{"formula": "ZrSi4Ge5", "sg": "I-4m2, #119", "xc": "SevenNet-0 (machine-learned potential)", "energy of formation [eV/atom]": 0.09}
{"formula": "zinc-blende magnesium telluride", "xc": "DFT-PBEsol", "shear modulus (Hill average) [GPa]": 11.65, "Young's modulus (Hill average) [GPa]": 31.59, "elastic constant C11 [GPa]": 45.73, "elastic constant C12 [GPa]": 31.82, "elastic constant C44 [GPa]": 16.47}
{"formula": "Mg6Sb3As", "sg": "R-3m, #166", "case": "at 4 GPa", "xc": "DFT (r2SCAN)", "change in volume [%]": -7.198}
{"formula": "Heusler Ni2MnSb", "xc": "PET-OMat-S (machine-learned potential)", "remark": "without LO-TO splitting", "top optical phonon [cm-1]": 195}
{"formula": "tetragonal strontium disilicide", "case": "-3% biaxial strain in the (110) plane", "xc": "DFT-PBEsol", "calculated band gap [eV]": 0.00, "expt.": "unstrained SrSi2 (SrSi2 type, P4332): band gap 0.04 eV (thermal gap from carrier density at 180-300 K, Hall carrier density)"}
{"formula": "CaZn2P2", "sg": "P-3m1, #164", "case": "-3% uniaxial strain along [0001]", "xc": "DFT-PBEsol", "lowest optical phonon at the zone centre (negative if imaginary) [cm⁻¹]": 93.24}
{"formula": "Pd2LiBi", "sg": "P4/mmm, #123", "case": "P4/mmm order with 67% unlike pairs", "xc": "DFT-PBE", "remark": "doubtful: it includes the strain energy of another functional's geometry", "energy relative to the Fm-3m order [meV/atom]": 38.37}
{"formula": "2H-silicon carbide", "sg": "P63mc, #186", "case": "started as wurtzite", "xc": "DFT-PBEsol", "density [g/cm³]": 3.226, "mean distance to the nearest neighbour [Å]": 1.882, "lattice constant a [Å]": 3.074, "lattice constant c [Å]": 5.045, "shortest distance from Si to another atom [Å]": 1.882, "expt.": "density 3.2 g/cm³ (2H wurtzite, single crystal, X-ray density, X-ray diffraction), a = 3.079, c = 5.053 Å (2H wurtzite, single crystal, X-ray diffraction)"}